| formula | case | theory | remark | result |
|---|---|---|---|---|
| amorphous Al2O3 with 7.2 OH per nm² | reaction O-H* + Ru(tmm)(CO)3 → O-Ru(CO)3(tmm·H)* (Ru(tmm)(CO)3 = tricarbonyl(trimethylenemethane)ruthenium) at a full inhibitor layer of acetylacetone (enol) (bound by Hacac + OH* → C5H7O2* + H2O; 3.6 per nm²), 1.11 nm² cell | r2SCAN+rVV10 | a surface atom is drawn up, over an unknown barrier; an unconfirmed saddle; one patch of a glass that a learned potential made; the slab has a lower form | atoms-in-molecules (AIM) charge of the reacting O atom at the transition state -1.37 e; atoms-in-molecules (AIM) charge of the reacting H atom at the transition state 0.44 e; atoms-in-molecules (AIM) charge of the reacting Ru atom at the transition state 1.06 e; atoms-in-molecules (AIM) charge of the reacting C atom at the transition state -0.15 e |
| OH-terminated amorphous SiO2 (4.1 OH nm⁻²) | reaction O-[C3H9Si]* + MoO2Cl2 → O-MoO2Cl* + [C3H9Si]Cl at a full inhibitor layer of (dimethylamino)trimethylsilane (bound by SiMe3(NMe2) + H* → SiC3H9* + C2H7N; 2.8 per nm²), less one molecule per cell,, cell footprint 1.45 nm² | r2SCAN+rVV10 | one patch of a glass that a learned potential made; the slab has a lower form | atoms-in-molecules (AIM) charge of the reacting O atom at the transition state -1.52 e; atoms-in-molecules (AIM) charge of the reacting Si atom at the transition state 2.87 e; atoms-in-molecules (AIM) charge of the reacting Mo atom at the transition state 2.60 e; atoms-in-molecules (AIM) charge of the reacting Cl atom at the transition state -0.63 e |
| clean (0001) facet of Ru | reaction [C2F3O2]* + Ru(tmm)(CO)3 → [C2F3O2]Ru(tmm)(CO)2* + CO (Ru(tmm)(CO)3 = tricarbonyl(trimethylenemethane)ruthenium) at a full inhibitor layer of CF3COOH (bound by CF3COOH → C2O2F3* + ½ H2; 6.3 per nm²), less one molecule per cell,, cell footprint 1.57 nm² | r2SCAN+rVV10 | an unconfirmed saddle | atoms-in-molecules (AIM) charge of the reacting O atom at the transition state -1.19 e; atoms-in-molecules (AIM) charge of the reacting Ru atom at the transition state 0.92 e; atoms-in-molecules (AIM) charge of the reacting C atom at the transition state 1.18 e |
| OH-terminated amorphous HfO2 (6.7 OH nm⁻²) | reaction O-H* + Hf(NMe2)4 → O-Hf(NMe2)3* + HNMe2 (Hf(NMe2)4 = tetrakis(dimethylamido)hafnium) at a full inhibitor layer of iodoethane (bound by EtI → C2H5* + I*; 1.7 per nm²), cell footprint 1.19 nm² | r2SCAN+rVV10 | one patch of a glass that a learned potential made; other bonds change too | atoms-in-molecules (AIM) charge of the reacting O atom at the transition state -1.35 e; atoms-in-molecules (AIM) charge of the reacting H atom at the transition state 0.56 e; atoms-in-molecules (AIM) charge of the reacting Hf atom at the transition state 2.49 e; atoms-in-molecules (AIM) charge of the reacting N atom at the transition state -1.25 e |
| Pt(111) with 8.4 O per nm² on its terrace | etch step *PtO + *O → PtO2(g) (the Pt is an adatom, and takes O from the terrace), 1.07 nm² cell | r2SCAN+rVV10 | the saddle may be that of another motion | atomic charge of the reacting O atom at the transition state from Bader analysis -0.69 e |
| bare W(110) | reaction [C2H3O2]* + Ru(tmm)(CO)3 → [C2H3O2]Ru(tmm)(CO)2* + CO (Ru(tmm)(CO)3 = tricarbonyl(trimethylenemethane)ruthenium) at a full inhibitor layer of acetic acid (bound by AcOH → C2H3O2* + ½ H2; 7.4 per nm²), less one molecule per cell,, 1.48 nm² cell | r2SCAN+rVV10 | an unconfirmed saddle | atoms-in-molecules (AIM) charge of the reacting O atom at the transition state -1.24 e; atoms-in-molecules (AIM) charge of the reacting Ru atom at the transition state 0.91 e; atoms-in-molecules (AIM) charge of the reacting C atom at the transition state 1.12 e |
| OH-terminated amorphous Ta2O5 (4.7 OH nm⁻²) | reaction O-[C5H13O2Si]* + HfCl4 → O-HfCl3* + [C5H13O2Si]Cl at a full inhibitor layer of trimethoxy(propyl)silane (bound by Si(nPr)(OMe)3 + H* → SiC5H13O2* + CH4O; 1.6 per nm²), less one molecule per cell,, cell footprint 1.27 nm² | r2SCAN+rVV10 | one patch of a glass that a learned potential made; the slab has a lower form | atoms-in-molecules (AIM) charge of the reacting O atom at the transition state -1.44 e; atoms-in-molecules (AIM) charge of the reacting Si atom at the transition state 3.13 e; atoms-in-molecules (AIM) charge of the reacting Hf atom at the transition state 2.59 e; atoms-in-molecules (AIM) charge of the reacting Cl atom at the transition state -0.73 e |
| amorphous InGaZnO4 with a surface OH concentration of 6.9 per nm² | reaction O-H* + O-MoF5* → (O)2MoF4* + HF (later ligand exchange; following O-H* + MoF6 → O-MoF5* + HF; the grafted Mo is bonded to one O and one OH of the surface), cell cross-section 1.16 nm² parallel to the surface | r2SCAN+rVV10 | one patch of a glass that a learned potential made | Bader partial charge of the reacting oxygen atom at the transition state -1.13 e; Bader partial charge of the reacting hydrogen atom at the transition state 0.68 e; Bader partial charge of the reacting molybdenum atom at the transition state 3.02 e; Bader partial charge of the reacting fluorine atom at the transition state -0.74 e |
| OH-terminated amorphous TiO2 (4.1 OH nm⁻²) | reaction Ru(tmm)(CO)3 → Ru(tmm)(CO)2* + CO (Ru(tmm)(CO)3 = tricarbonyl(trimethylenemethane)ruthenium) at a full inhibitor layer of bis(dimethylamino)dimethylsilane (bound by SiMe2(NMe2)2 + H* → SiC4H12N* + C2H7N; 2.0 per nm²), cell footprint 1.46 nm² | r2SCAN+rVV10 | one patch of a glass that a learned potential made | atoms-in-molecules (AIM) charge of the reacting O atom at the transition state -1.10 e; atoms-in-molecules (AIM) charge of the reacting Ru atom at the transition state 0.86 e; atoms-in-molecules (AIM) charge of the reacting C atom at the transition state 1.04 e |
| amorphous Si3N4 with 4.3×10¹⁴ cm⁻² NH2 and 4.3×10¹⁴ cm⁻² NH | reaction [C4H7O2]* + Mo(CO)6 → [C4H7O2]Mo(CO)5* + CO at a full inhibitor layer of butanoic acid (bound by nPrCOOH + NH2* → C4H7O2* + NH3; 4.3 per nm²), cell footprint 1.16 nm² | r2SCAN+rVV10 | one patch of a glass that a learned potential made; the slab has a lower form | atoms-in-molecules (AIM) charge of the reacting O atom at the transition state -1.25 e; atoms-in-molecules (AIM) charge of the reacting Mo atom at the transition state 1.46 e; atoms-in-molecules (AIM) charge of the reacting C atom at the transition state 1.15 e |
| amorphous WO3 with 4.1 OH/nm² (model of the native oxide on W) | reaction O-H* + HfCp2Me2 → O-Hf(C5H5)Me2* + CpH (HfCp2Me2 = bis(cyclopentadienyl)dimethylhafnium), cell footprint 1.46 nm² | r2SCAN+rVV10 | an unconfirmed saddle; one patch of a glass that a learned potential made | atoms-in-molecules (AIM) charge of the reacting O atom at the transition state -0.99 e; atoms-in-molecules (AIM) charge of the reacting H atom at the transition state 0.40 e; atoms-in-molecules (AIM) charge of the reacting Hf atom at the transition state 2.17 e |